| Compound | Symmetry | Theory | Remark | Energy of mixing from Ba4Bi2O and Sr4Bi2O in the I4/mmm structure [meV/atom] |
|---|---|---|---|---|
| Ba2Sr2Bi2O | I4/mmm | AM05 | doubtful: the cell and its end members may not have kept one structure | 73.95 |
| Ba3 Bi2 O1 Sr1 | Immm, orthorhombic | DFT-r2SCAN | doubtful: the cell and its end members may not have kept one structure | -14.85 |